First-principles data

According to DFT-r2SCAN, Zn$_2$Co$_3$IrS$_8$ (R-3m, #166) has a ΔE$_f$ of -0.64 eV per atom.

According to r2SCAN+U+rVV10, CuHgO$_2$ (C2/m, #12) has a ΔE$_f$ of -0.61 eV per atom.

At the r2SCAN+rVV10 level, CaLaCuMnO6 (Pc) shows a ΔE$_f$ of -2.49 eV per atom.

According to r2SCAN+rVV10, CrMnAsF (Pmmn, #59) has a ΔE$_f$ of -1.13 eV per atom.